formula, space group, system, method, remark, result
amorphous Si3N4 with 4.3 NH2 and 4.3 NH per nm², -, "reaction N-H* + Hf(NO3)4 → N-Hf(NO3)3* + HNO3 at a full inhibitor layer of acetylacetone (enol) (bound by Hacac + NH2* → C5H7O2* + NH3; 3.4 per nm²), 1.16 nm² cell", r2SCAN+rVV10, "not checked against measurements; from a constrained structure, not a true saddle; its edge-sharing tetrahedra may be unusually reactive; one patch of a glass that a learned potential made; the slab has a lower form", "ΔE‡ relative to the separated reactants 3.45 eV; activation energy from the adsorbed state 5.11 eV; inhibitor-induced shift in transition-state energy (inhibited minus uninhibited surface, each at its best site) 4.23 eV"
titanium disilicide (TiSi2), Cmcm, Si_i, RPBE, the same calculation in r2SCAN missed its lab check on diffusion in compounds, "migration energy along a 0.73 eV; E_a for diffusion ∥ a, including the formation energy, stoichiometric material at 300 °C 4.77 eV; migration barrier along b 1.33 eV; activation energy Q for diffusion ∥ b, defect formation energy plus migration barrier, stoichiometric compound at 300 °C 5.37 eV; migration energy E_m (∥ c) 0.95 eV; E_a of diffusion along [001], formation energy included, stoichiometric material at 300 °C 4.99 eV"